First-principles data

We ran r2SCAN meta-GGA on hexagonal InYAl (P63/mmc, #194) and found that its volumetric mass density is 5.548 g/cm^3, its mean nearest-neighbor separation is 2.887 Å, its length of lattice vector a is 4.679 Å, its unit cell dimension c is 7.283 Å and its mean In-site bond distance (CN = 3) is 2.702 Å. When rhombohedral La2CoNiO6 (R-3, #148) (applied [11-20]–[1-100] shear of +3.6%) is calculated with HSE06 hybrid DFT, the net spin moment is 0.30 μB/atom. When WMoPt2 (Pmm2) is calculated with DFT (PBEsol), the Hill-averaged Poisson ratio is 0.282, the polycrystalline longitudinal elastic wave velocity vl is 5.349 km/s, the shear sound speed (polycrystalline) is 2.945 km/s and the θD^el is 396.6 K. We ran SevenNet-l3i5 (machine-learned potential) on TiTaC (I41md) and found that its Voigt–Reuss–Hill shear modulus is 62.71 GPa, its Hill Young's modulus EH is 167.1 GPa, its stiffness matrix element C11 is 254.9 GPa, its stiffness matrix element C12 is 110.5 GPa, its stiffness matrix element C13 is 131.7 GPa and its stiffness matrix element C33 is 234.4 GPa. We ran PET-OMAD-S (machine-learned potential) on LaPtIn3 (I4mm) (-1% biaxial strain in the (001) plane) and found that its mean atomic volume is 23.9 Å^3/atom. When orthorhombic Ga5PAs3Sb (Imm2, #44) is calculated with r2SCAN meta-GGA, the heat of formation is -0.39 eV per atom. We ran r²SCAN+D3(BJ) on monoclinic CaGaH5 (P21, #4) (biaxial ε∥ = +1%, (001) plane) and found that its energy relative to the unstrained structure is 0.540 meV atom⁻¹ and its average in-plane stress (tensile positive) is 0.834 GPa. When cubic Hf4GeSn3 (P-43m, #215) (in the unit cell of Pb4GeSn3) is calculated with HSE06 hybrid DFT, the computed lowest direct bandgap is 0.572 eV. We ran DFT (PBEsol) on monoclinic CaCdBi2S4Br2 (C2/m, #12) and found that its mean atomic volume is 25.4 Å^3/atom. When monoclinic RbAgF5 (C2/m, #12) is calculated with r2SCAN meta-GGA, the electronic density of states near the Fermi level (within about 0.2 eV) is 0.074 states/eV per atom. When hexagonal La2Pd2GeAs (P-6m2, #187) (at 4 GPa) is calculated with AM05, the mean atomic volume is 21.2 Å^3/atom. When tetragonal ZrV2CuN (P4/mmm, #123) is calculated with RPA@r²SCAN, the heat of formation is -0.57 eV per atom. We ran HSE06 hybrid DFT on SrGa2S2Se2 (Cccm) and found that its mean atomic volume is 25.7 Å^3/atom. When W3IrPt2 (P4/mmm) is calculated with HSE06 hybrid DFT, the computed bandgap energy is 0.00 eV. When monoclinic ZrW2S5Se (Cm, #8) is calculated with r²SCAN+rVV10, the length of lattice vector a is 13.52 Å, the lattice constant b is 3.338 Å, the unit cell dimension c is 8.615 Å, the volumetric mass density is 6.355 g/cm^3, the mean nearest-neighbor separation is 2.456 Å and the conventional unit-cell parameter β is 110.2 °. When cubic HgO2 (Pa-3, #205) is calculated with HSE06 hybrid DFT (remark: doubtful), the computed bandgap energy is 0.88 eV.